Calculated properties

a-HfAlTiOx (Hf:Al:Ti = 70:21:9) was studied in r2SCAN+rVV10 (remark: a learned potential made the glass), where its ion-clamped dielectric constant equals 4.15 and its εs equals 18.3.

Within r2SCAN+rVV10, a-ZnInSnGaOx (Zn:In:Sn:Ga = 40:28:25:7) (remark: a learned potential made the glass) is found to have an ion-clamped dielectric constant of 4.32 and an εs of 14.1.

Within r2SCAN+rVV10, a-Ge–Se–S (48 at.% Ge, 32 at.% Se and 20 at.% S) (remark: a learned potential made the glass) is found to have an ion-clamped dielectric constant of 10.6 and an εs of 20.1.

amorphous Si85Mg15 oxide was studied in r2SCAN+rVV10 (remark: a learned potential made the glass), where its ion-clamped dielectric constant equals 2.21 and its εs equals 4.45.

Within r2SCAN+rVV10, a-Hf-Si-O-N (cation ratio Hf:Si = 70:30, N/(N+O) = 0.5) (remark: a learned potential made the glass) is found to have an ion-clamped dielectric constant of 5.12 and an εs of 19.3.

a-Ge–Sb–Te–Se (34 at.% Ge, 13 at.% Sb, 23 at.% Te and 30 at.% Se) was studied in r2SCAN+rVV10 (remark: a learned potential made the glass), where its ion-clamped dielectric constant equals 14.5 and its εs equals 32.0.

Within r2SCAN+rVV10, amorphous Ge72La5Te23 oxide (remark: a learned potential made the glass) is found to have an ion-clamped dielectric constant of 3.33 and an εs of 9.84.

a-InSiMgOx (In:Si:Mg = 61:20:19) was studied in r2SCAN+rVV10 (remark: a learned potential made the glass), where its ion-clamped dielectric constant equals 3.69 and its εs equals 14.4.

a-Ge–Si–As–Se (19 at.% Ge, 22 at.% Si, 7 at.% As and 52 at.% Se) was studied in r2SCAN+rVV10 (remark: a learned potential made the glass), where its ion-clamped dielectric constant equals 7.26 and its εs equals 11.0.

a-B-Si-Al-O-N (cation ratio B:Si:Al = 64:19:17, N/(N+O) = 0.5) was studied in r2SCAN+rVV10 (remark: a learned potential made the glass), where its ion-clamped dielectric constant equals 2.99 and its εs equals 5.61.

Within r2SCAN+rVV10, a-ZrHfTiTaOx (Zr:Hf:Ti:Ta = 42:25:25:8) (remark: a learned potential made the glass) is found to have an ion-clamped dielectric constant of 4.68 and an εs of 21.6.

a-Ge–Sb–Te–Se (22 at.% Ge, 22 at.% Sb, 22 at.% Te and 34 at.% Se) was studied in r2SCAN+rVV10 (remark: a learned potential made the glass), where its ion-clamped dielectric constant equals 13.5 and its εs equals 30.6.

a-AlSiO (atomic ratio Al:Si:O = 25:12.5:62.5) was studied in r2SCAN+rVV10 (remark: a learned potential made the glass), where its ion-clamped dielectric constant equals 2.66 and its εs equals 7.54.

a-SnGaZnOx (Sn:Ga:Zn = 57:33:10) was studied in r2SCAN+rVV10 (remark: a learned potential made the glass), where its ion-clamped dielectric constant equals 4.13 and its εs equals 14.2.

Within r2SCAN+rVV10, a-Si-B-Al-O-N (cation ratio Si:B:Al = 56:29:15, N/(N+O) = 0.3) (remark: a learned potential made the glass; the cells have voids) is found to have an ion-clamped dielectric constant of 2.69 and an εs of 5.44.

Within r2SCAN+rVV10, a-Ge–Te–S (35 at.% Ge, 30 at.% Te and 35 at.% S) (remark: a learned potential made the glass) is found to have an ion-clamped dielectric constant of 9.24 and an εs of 15.5.

amorphous Ge20P10Se70 was studied in r2SCAN+rVV10 (remark: a learned potential made the glass), where its ion-clamped dielectric constant equals 6.66 and its εs equals 9.74.

a-(In₀.₅₅Ga₀.₄₅)₂O₃ was studied in r2SCAN+rVV10 (remark: a learned potential made the glass), where its ion-clamped dielectric constant equals 4.16 and its εs equals 15.2.

a-HfLaAlSiOx (Hf:La:Al:Si = 33:30:29:8) was studied in r2SCAN+rVV10 (remark: a learned potential made the glass), where its ion-clamped dielectric constant equals 3.70 and its εs equals 16.8.

a-As–Se (8 at.% As and 92 at.% Se) was studied in r2SCAN+rVV10 (remark: a learned potential made the glass), where its ion-clamped dielectric constant equals 7.35 and its εs equals 9.20.

Within r2SCAN+rVV10, amorphous Zr58Ta36Ti6 oxide (remark: a learned potential made the glass) is found to have an ion-clamped dielectric constant of 4.64 and an εs of 22.1.

amorphous Ge30Se48Te22 was studied in r2SCAN+rVV10 (remark: a learned potential made the glass), where its ion-clamped dielectric constant equals 8.59 and its εs equals 14.3.

amorphous Ca38B37Si25 oxide was studied in r2SCAN+rVV10 (remark: a learned potential made the glass), where its ion-clamped dielectric constant equals 2.60 and its εs equals 7.15.

amorphous As20Ge15Se45Te20 was studied in r2SCAN+rVV10 (remark: a learned potential made the glass), where its ion-clamped dielectric constant equals 8.65 and its εs equals 13.0.

amorphous silicon calcium oxide (Ca/(Si+Ca) = 0.11) was studied in r2SCAN+rVV10 (remark: a learned potential made the glass), where its ion-clamped dielectric constant equals 2.29 and its εs equals 4.93.

a-Si-B-O-N (cation ratio Si:B = 76:24, N/(N+O) = 0.4) was studied in r2SCAN+rVV10 (remark: a learned potential made the glass), where its ion-clamped dielectric constant equals 2.73 and its εs equals 5.03.

Within r2SCAN+rVV10, a-HfAlZrOx (Hf:Al:Zr = 71:19:10) (remark: a learned potential made the glass) is found to have an ion-clamped dielectric constant of 4.13 and an εs of 17.2.

Within r2SCAN+rVV10, a-SiKNaOx (Si:K:Na = 50:29:21) (remark: a learned potential made the glass) is found to have an ion-clamped dielectric constant of 2.22 and an εs of 6.13.

a-SiBAlOx (Si:B:Al = 55:23:22) was studied in r2SCAN+rVV10 (remark: a learned potential made the glass; the cells have voids), where its ion-clamped dielectric constant equals 2.19 and its εs equals 4.42.

a-ZrTaLuOx (Zr:Ta:Lu = 53:40:7) was studied in r2SCAN+rVV10 (remark: a learned potential made the glass), where its ion-clamped dielectric constant equals 4.48 and its εs equals 21.8.

Within r2SCAN+rVV10, a-HfTiO (atomic ratio Hf:Ti:O = 16.7:16.7:66.7) (remark: a learned potential made the glass) is found to have an ion-clamped dielectric constant of 5.02 and an εs of 24.2.

a-Ge–Se (6 at.% Ge and 94 at.% Se) was studied in r2SCAN+rVV10 (remark: a learned potential made the glass), where its ion-clamped dielectric constant equals 7.09 and its εs equals 8.54.